First-principles data

[PBEsol] TaWMo3 (I4mm, No. 107): DOS within ~0.2 eV of E_F = 0.387 states/eV per atom, G_H = 130.6 GPa, Hill Young's modulus E_H = 338.4 GPa, second-order elastic constant C11 = 495.6 GPa, second-order elastic constant C12 = 169.2 GPa, second-order elastic constant C13 = 167.2 GPa
[optB88-vdW] AlTaGe (P4/nmm, No. 129): DOS within ~0.2 eV of E_F = 0.418 states/eV per atom
[HISS] ε-Co3N, biaxially strained by -2.25% in the (11-20) plane, cell otherwise fixed (remark: doubtful: the cell isn't fully relaxed): DOS within ~0.2 eV of E_F = 0.036 states/eV per atom, spin polarisation in the vicinity of the Fermi level = -81.37 %, max. atomic spin moment m_s = 1.986 μ_B, E_strain = -61.74 meV per atom, average in-plane normal stress (+ tensile, − compressive) = 0.887 GPa
[LDA] Zn2Ga2Sn (P-3m1), on the lattice of Au2Ga2Sn: DOS within ~0.2 eV of E_F = 0.389 states/eV per atom
[rev-vdW-DF2] AuSbAs (P3m1, No. 156): DOS within ~0.2 eV of E_F = 0.496 states/eV per atom, G_H = 30.68 GPa, Hill Young's modulus E_H = 81.81 GPa, second-order elastic constant C11 = 118.6 GPa, second-order elastic constant C12 = 55.36 GPa, second-order elastic constant C13 = 70.43 GPa
[GAM] IrNiSi (P4_2/mmc, No. 131): DOS within ~0.2 eV of E_F = 0.425 states/eV per atom, G_H = 89.30 GPa, Hill Young's modulus E_H = 234.8 GPa, second-order elastic constant C11 = 309.8 GPa, second-order elastic constant C12 = 186.0 GPa, second-order elastic constant C13 = 128.1 GPa
[r2SCAN] CaIrAl4Si2 (P4/mmm, No. 123): DOS within ~0.2 eV of E_F = 0.184 states/eV per atom
[r2SCAN] NbPd (P4/nmm, No. 129): DOS within ~0.2 eV of E_F = 0.751 states/eV per atom, average Fermi velocity = 3.777 10⁵ m/s, direction-averaged ω_p = 5.157 eV, intraband plasma frequency ω_p (E ∥ ab) = 5.579 eV, free-carrier plasma energy in the c direction = 4.188 eV, ρ × λ (directional average) = 10.08 10⁻¹⁶ Ω m²
[WC] Ta3Au2 (I4/mmm, No. 139): DOS within ~0.2 eV of E_F = 0.612 states/eV per atom
[PBEsol] isoferroplatinum (FePt3), -0.8% biaxial strain parallel to (001) (remark: not the ground state): DOS within ~0.2 eV of E_F = 1.174 states/eV per atom, average Fermi velocity = 3.082 10⁵ m/s, spin polarisation in the vicinity of the Fermi level = -41.47 %, max. atomic spin moment m_s = 3.255 μ_B, E_strain = 1.984 meV per atom, average in-plane normal stress (+ tensile, − compressive) = -2.768 GPa [expt.: unstrained FePt3 (Cu3Au type, Pm-3m): ordered moment 3.3 μB (for Fe, 0 K, saturation moment)]
[AM05] MgY2ScN (P4/mmm, No. 123): DOS within ~0.2 eV of E_F = 0.715 states/eV per atom
[HSE06] MgHfIrZn (F-43m, No. 216), fixed MgTiIrZn cell: DOS within ~0.2 eV of E_F = 0.438 states/eV per atom, average Fermi velocity = 5.839 10⁵ m/s
[HSE12s] Nb2Pd (Fmmm, No. 69), +1% biaxial strain parallel to (100): DOS within ~0.2 eV of E_F = 0.573 states/eV per atom, average Fermi velocity = 6.090 10⁵ m/s, E_strain = 1.788 meV per atom, average in-plane normal stress (+ tensile, − compressive) = 1.719 GPa
[PBEsol+D3(BJ)] AgSn (Pmma): DOS within ~0.2 eV of E_F = 0.317 states/eV per atom, average Fermi velocity = 10.82 10⁵ m/s
[r2SCAN] Ca2PtAuN (P4/mmm, No. 123), fixed Ca2NiAuN cell: DOS within ~0.2 eV of E_F = 0.290 states/eV per atom, direction-averaged ω_p = 5.157 eV, intraband plasma frequency ω_p (E ∥ ab) = 4.235 eV, free-carrier plasma energy in the c direction = 6.628 eV, ρ × λ (directional average) = 14.46 10⁻¹⁶ Ω m², ρ_0λ within the basal plane = 21.04 10⁻¹⁶ Ω m²
[LDA] WSi (P4/nmm, No. 129), +2% [100] uniaxial strain, lateral dimensions fixed: DOS within ~0.2 eV of E_F = 0.261 states/eV per atom, average Fermi velocity = 4.592 10⁵ m/s, E_strain = 6.809 meV per atom, σ (uniaxial, tension positive) = 7.758 GPa
[PBEsol+SOC] FePSe (Pmn2_1, No. 31): DOS within ~0.2 eV of E_F = 0.490 states/eV per atom, max. atomic spin moment m_s = 0.752 μ_B, maximum absolute m_orb over all atomic sites = 0.020 μ_B
[r2SCAN+SOC] WNb2Mo3 (P4/mmm): DOS within ~0.2 eV of E_F = 0.483 states/eV per atom
[LDA] La2Rh (R-3m, No. 166) (remark: doubtful: it relaxed to a cell whose proportions differ from the given one's by over 8%): DOS within ~0.2 eV of E_F = 0.979 states/eV per atom, average Fermi velocity = 4.034 10⁵ m/s
[rev-vdW-DF2] MgCu3S2Te2 (R3m, No. 160): DOS within ~0.2 eV of E_F = 0.564 states/eV per atom
[r2SCAN] Cr8N (Fm-3m): DOS within ~0.2 eV of E_F = 1.354 states/eV per atom
[r2SCAN] Y4SbP2Se (P2/m): DOS within ~0.2 eV of E_F = 0.239 states/eV per atom
[r2SCAN+rVV10] AuBe5-type ZrNi5 (F-43m, No. 216) (remark: doubtful: the cells may be in different spin or electronic states, so their differences needn't come from the stated change): DOS within ~0.2 eV of E_F = 0.760 states/eV per atom
[HSE06] Nb5Ru (Cmmm, No. 65): DOS within ~0.2 eV of E_F = 0.626 states/eV per atom
[MN15-L] WRh (Pmma, No. 51), biaxially strained by +2.4% in the (010) plane, cell otherwise fixed: DOS within ~0.2 eV of E_F = 0.769 states/eV per atom, average Fermi velocity = 5.174 10⁵ m/s
[PBEsol] PrAgO (P4/nmm, No. 129): DOS within ~0.2 eV of E_F = 2.438 states/eV per atom, spin polarisation in the vicinity of the Fermi level = 89.71 %, max. atomic spin moment m_s = 1.809 μ_B
[r2SCAN] Rh3Ga (Pm-3m, No. 221): DOS within ~0.2 eV of E_F = 0.999 states/eV per atom, average Fermi velocity = 3.052 10⁵ m/s, direction-averaged ω_p = 5.143 eV, ρ × λ (directional average) = 8.184 10⁻¹⁶ Ω m²
[LDA (VWN)] LuFe2Si2 (I4/mmm, No. 139): DOS within ~0.2 eV of E_F = 0.955 states/eV per atom
[PBEsol] LaIrCuZn (R3m): DOS within ~0.2 eV of E_F = 0.519 states/eV per atom, average Fermi velocity = 4.171 10⁵ m/s, G_H = 33.74 GPa, Hill Young's modulus E_H = 90.20 GPa, second-order elastic constant C11 = 155.2 GPa, second-order elastic constant C12 = 73.61 GPa
[HSE06] Y2Ru2Ga (Immm): DOS within ~0.2 eV of E_F = 0.445 states/eV per atom
[SCAN] Sc2CdSi2 (P4/mbm, No. 127): DOS within ~0.2 eV of E_F = 0.321 states/eV per atom
[LDA] W2CoCu (Pmm2, No. 25): DOS within ~0.2 eV of E_F = 0.797 states/eV per atom, average Fermi velocity = 3.346 10⁵ m/s